Task: estimate the HSE06 on r²SCAN geometries result for bulk SnO2 (P42/mnm) in which Nb substitutes for 6.25 mol% of the Sn (dopant density 1.7×10²¹ cm⁻³) (periodic array of neutral dopants, at the undoped r2SCAN lattice, no spin-orbit coupling) (remark: not checked against measurements).
Answer: VBM energy of the doped crystal relative to the pristine VBM, after alignment at the host cores 0.024 eV, Bloch spectral weight of the VB edge 99 %, percentage contribution of niobium to the valence band maximum (VBM) 0.0 %, valence-band-edge spin splitting ΔEv (minority − majority) -0.008 eV, CBM energy of the doped crystal relative to the pristine CBM, after alignment at the host cores 0.270 eV and spectral weight retained by the conduction band edge 78 %

Q: What does TASK on r²SCAN geometries give for 3C-SiC (F-43m) with Te on 3.12% of the Si sites (1.5×10²¹ cm⁻³) (periodic array of neutral dopants, at the undoped r2SCAN lattice, site symmetry -43m, no spin-orbit coupling) (remark: not checked against measurements; another form is close in energy, and other methods may prefer it)?
A: The VBM energy of the doped crystal relative to the pristine VBM, after alignment at the host cores is -0.112 eV, the Bloch spectral weight of the VB edge is 99 %, the percentage contribution of tellurium to the valence band maximum (VBM) is 0.8 %, the CBM energy of the doped crystal relative to the pristine CBM, after alignment at the host cores is -0.272 eV, the spectral weight retained by the conduction band edge is 98 % and the CBM weight on Te is 12 %.

Task: estimate the HSE06 on r²SCAN geometries result for heavily niobium-doped ZnO (P63mc, 2.78% of the zinc replaced, 1.2×10²¹ dopant atoms/cm³) (periodic array of neutral dopants, at the undoped r2SCAN lattice, site symmetry m, no spin-orbit coupling) (remark: not checked against measurements; another form is close in energy, and other methods may prefer it).
Answer: VBM energy of the doped crystal relative to the pristine VBM, after alignment at the host cores -0.042 eV, Bloch spectral weight of the VB edge 88 %, percentage contribution of niobium to the valence band maximum (VBM) 0.1 %, valence-band-edge spin splitting ΔEv (minority − majority) 0.018 eV, CBM energy of the doped crystal relative to the pristine CBM, after alignment at the host cores -0.115 eV and spectral weight retained by the conduction band edge 97 %

Task: estimate the TASK on r²SCAN+rVV10 geometries result for S-site-doped 2H-WS2 (P63/mmc) with an atomic ratio P/(S + P) of 1% (3.7×10²⁰ cm⁻³) (bulk layered crystal, periodic array of neutral dopants, at the undoped r2SCAN+rVV10 lattice, no spin-orbit coupling) (remark: not checked against measurements).
Answer: VBM energy of the doped crystal relative to the pristine VBM, after alignment at the host cores 0.059 eV, Bloch spectral weight of the VB edge 96 %, percentage contribution of phosphorus to the valence band maximum (VBM) 2.0 %, CBM energy of the doped crystal relative to the pristine CBM, after alignment at the host cores 0.013 eV, spectral weight retained by the conduction band edge 98 % and CBM weight on P 0.1 %

Q: What does LAK on r²SCAN geometries give for heavily thallium-doped silicon (Fd-3m, 3.12% of sites substituted, 1.5×10²¹ cm⁻³) (periodic array of neutral dopants, at the undoped r2SCAN lattice, no spin-orbit coupling) (remark: not checked against measurements)?
A: The VBM energy of the doped crystal relative to the pristine VBM, after alignment at the host cores is 0.407 eV, the Bloch spectral weight of the VB edge is 74 %, the percentage contribution of thallium to the valence band maximum (VBM) is 14 %, the CBM energy of the doped crystal relative to the pristine CBM, after alignment at the host cores is 0.102 eV, the spectral weight retained by the conduction band edge is 95 % and the CBM weight on Tl is 3.9 %.

Task: estimate the HSE06 on r²SCAN geometries result for heavily silicon-doped GaN (P63mc, 2.78% of the gallium replaced, 1.2×10²¹ dopant atoms/cm³) (periodic array of neutral dopants, at the undoped r2SCAN lattice, no spin-orbit coupling) (remark: not checked against measurements).
Answer: VBM energy of the doped crystal relative to the pristine VBM, after alignment at the host cores -0.049 eV, Bloch spectral weight of the VB edge 93 %, percentage contribution of silicon to the valence band maximum (VBM) 0.2 %, CBM energy of the doped crystal relative to the pristine CBM, after alignment at the host cores -0.176 eV, spectral weight retained by the conduction band edge 99 % and CBM weight on Si 0.9 %

Task: estimate the HSE06 on r²SCAN geometries result for silicon-doped InP (F-43m) with a dopant concentration of 6.1×10²⁰ atoms/cm³ (3.12% of the indium replaced) (periodic array of neutral dopants, at the undoped r2SCAN+rVV10 lattice, no spin-orbit coupling) (remark: not checked against measurements).
Answer: VBM energy of the doped crystal relative to the pristine VBM, after alignment at the host cores -0.059 eV, Bloch spectral weight of the VB edge 97 %, percentage contribution of silicon to the valence band maximum (VBM) 0.3 %, CBM energy of the doped crystal relative to the pristine CBM, after alignment at the host cores -0.157 eV, spectral weight retained by the conduction band edge 91 % and CBM weight on Si 2.9 %

Task: estimate the HSE06 on r²SCAN+rVV10 geometries result for MoS2 (2H polytype, P63/mmc) containing 7.7×10²⁰ V atoms per cm³ on 4.17% of its Mo lattice sites (bulk layered crystal, periodic array of neutral dopants, at the undoped r2SCAN+rVV10 lattice, no spin-orbit coupling) (remark: not checked against measurements).
Answer: VBM energy of the doped crystal relative to the pristine VBM, after alignment at the host cores 0.158 eV, Bloch spectral weight of the VB edge 96 %, percentage contribution of vanadium to the valence band maximum (VBM) 5.5 %, CBM energy of the doped crystal relative to the pristine CBM, after alignment at the host cores 0.044 eV, spectral weight retained by the conduction band edge 98 % and CBM weight on V 1.0 %

Q: What does HSE06 on r²SCAN geometries give for 4H-SiC (P63mc) with P on 6.25% of the Si sites (3.0×10²¹ cm⁻³) (periodic array of neutral dopants, site beside 4 C (quasi-cubic), at the undoped r2SCAN lattice, site symmetry 3m, no spin-orbit coupling) (remark: not checked against measurements; another form is close in energy, and other methods may prefer it)?
A: The VBM energy of the doped crystal relative to the pristine VBM, after alignment at the host cores is -0.078 eV, the Bloch spectral weight of the VB edge is 95 %, the percentage contribution of phosphorus to the valence band maximum (VBM) is 1.0 %, the CBM energy of the doped crystal relative to the pristine CBM, after alignment at the host cores is -0.179 eV, the spectral weight retained by the conduction band edge is 99 % and the CBM weight on P is 8.3 %.

Q: What does DFT (r2SCAN) give for bulk SnO2 (P42/mnm) in which Hf substitutes for 6.25 mol% of the Sn (dopant density 1.7×10²¹ cm⁻³) (periodic array of neutral dopants, at the undoped r2SCAN lattice, no spin-orbit coupling) (remark: not checked against measurements)?
A: The VBM energy of the doped crystal relative to the pristine VBM, after alignment at the host cores is 0.001 eV, the Bloch spectral weight of the VB edge is 100 %, the percentage contribution of hafnium to the valence band maximum (VBM) is 0.0 %, the CBM energy of the doped crystal relative to the pristine CBM, after alignment at the host cores is 0.239 eV, the spectral weight retained by the conduction band edge is 95 % and the CBM weight on Hf is 1.3 %.

Task: estimate the TASK on r²SCAN geometries result for aluminum-doped 3C-SiC (F-43m) with [Al_Si] = 4.5×10²⁰ cm⁻³ (0.926% of that sublattice) (periodic array of neutral dopants, at the undoped r2SCAN lattice, no spin-orbit coupling) (remark: not checked against measurements).
Answer: VBM energy of the doped crystal relative to the pristine VBM, after alignment at the host cores 0.046 eV, Bloch spectral weight of the VB edge 92 %, percentage contribution of aluminum to the valence band maximum (VBM) 1.1 %, CBM energy of the doped crystal relative to the pristine CBM, after alignment at the host cores 0.025 eV, spectral weight retained by the conduction band edge 100 % and CBM weight on Al 0.4 %

Task: estimate the TASK on r²SCAN geometries result for hexagonal SiC (4H, P6₃mc) with 1.3×10²¹ In atoms/cm³ occupying 2.78% of the C positions (periodic array of neutral dopants, site beside 4 Si (hexagonal), at the undoped r2SCAN lattice, site symmetry 3m, no spin-orbit coupling) (remark: not checked against measurements; another form is close in energy, and other methods may prefer it).
Answer: VBM energy of the doped crystal relative to the pristine VBM, after alignment at the host cores -0.183 eV, Bloch spectral weight of the VB edge 80 %, percentage contribution of indium to the valence band maximum (VBM) 0.7 %, valence-band-edge spin splitting ΔEv (minority − majority) 0.010 eV, CBM energy of the doped crystal relative to the pristine CBM, after alignment at the host cores -0.015 eV and spectral weight retained by the conduction band edge 87 %

Q: What does LAK on r²SCAN geometries give for InGaZnO4 (R3m) with Ce on 25% of the In sites (3.1×10²¹ cm⁻³) (crystal with Ga and Zn in separate layers, periodic array of neutral dopants, at the undoped r2SCAN lattice, no spin-orbit coupling) (remark: not checked against measurements; dopant states pin the Fermi level, so the carrier count is an estimate)?
A: The VBM energy of the doped crystal relative to the pristine VBM, after alignment at the host cores is -0.001 eV, the Bloch spectral weight of the VB edge is 98 %, the percentage contribution of cerium to the valence band maximum (VBM) is 0.2 %, the valence-band-edge spin splitting ΔEv (minority − majority) is 0.001 eV, the CBM energy of the doped crystal relative to the pristine CBM, after alignment at the host cores is 0.318 eV and the spectral weight retained by the conduction band edge is 87 %.

Task: estimate the DFT (r2SCAN) result for tungsten-doped SnO2 (P42/mnm) with [W_Sn] = 8.6×10²⁰ cm⁻³ (3.12% of that sublattice) (periodic array of neutral dopants, at the undoped r2SCAN lattice, no spin-orbit coupling) (remark: not checked against measurements).
Answer: VBM energy of the doped crystal relative to the pristine VBM, after alignment at the host cores -0.036 eV, Bloch spectral weight of the VB edge 98 %, percentage contribution of tungsten to the valence band maximum (VBM) 0.0 %, valence-band-edge spin splitting ΔEv (minority − majority) -0.001 eV, CBM energy of the doped crystal relative to the pristine CBM, after alignment at the host cores 0.057 eV and spectral weight retained by the conduction band edge 90 %

Task: estimate the DFT (r2SCAN) result for β-Ga2O3 (space group C2/m) doped with 1.6×10²¹ cm⁻³ Hf (4.17% substitution on the Ga sublattice) (periodic array of neutral dopants, site beside 6 O, at the undoped r2SCAN lattice, site symmetry m, no spin-orbit coupling) (remark: not checked against measurements).
Answer: VBM energy of the doped crystal relative to the pristine VBM, after alignment at the host cores -0.066 eV, Bloch spectral weight of the VB edge 94 %, percentage contribution of hafnium to the valence band maximum (VBM) 0.0 %, CBM energy of the doped crystal relative to the pristine CBM, after alignment at the host cores 0.044 eV, spectral weight retained by the conduction band edge 97 % and CBM weight on Hf 1.1 %

Q: What does HSE06 on r²SCAN geometries give for bulk InAs (F-43m) in which Se substitutes for 6.25% of the As (N_Se = 1.1×10²¹ cm⁻³) (periodic array of neutral dopants, at the undoped r2SCAN+rVV10 lattice, no spin-orbit coupling) (remark: not checked against measurements)?
A: The VBM energy of the doped crystal relative to the pristine VBM, after alignment at the host cores is -0.122 eV, the Bloch spectral weight of the VB edge is 97 %, the percentage contribution of selenium to the valence band maximum (VBM) is 2.9 %, the CBM energy of the doped crystal relative to the pristine CBM, after alignment at the host cores is -0.171 eV, the spectral weight retained by the conduction band edge is 99 % and the CBM weight on Se is 2.4 %.